First-principles data

## scheelite-type calcium molybdenum oxide (I41/a), +3% uniaxial strain along [110], other dimensions held
DFT-HSE06 results
lowest zone-center optical phonon frequency (negative if imaginary): 117.8 cm-1